Computed values

zinc platinum sulfide ZnPtS₂ [P4₂/mmc] by HSE06 hybrid DFT -> theoretical band gap 1.75 eV
InGaHfS5 [P-3m1] by r2SCAN+rVV10 -> theoretical band gap 0.97 eV
magnesium vanadium iron silicide MgVFe₄Si₂ [P4/mmm] by r2SCAN meta-GGA -> theoretical band gap 0.00 eV
sodium magnesium nitride NaMgN [Pnma] by r2SCAN meta-GGA -> theoretical band gap 1.87 eV
TaBO4 [I41/amd] by HSE06 hybrid DFT -> theoretical band gap 5.26 eV
barium gold hydride Ba₂Au₄H [P6̄m2] by r2SCAN meta-GGA -> theoretical band gap 0.00 eV
lithium palladium platinum hydride Li₂PdPtH₂ [Pmmm] by r2SCAN meta-GGA -> theoretical band gap 0.00 eV
sodium thallium gallium fluoride NaTl₂GaF₆ [P2₁] by HSE06 hybrid DFT -> theoretical band gap 4.65 eV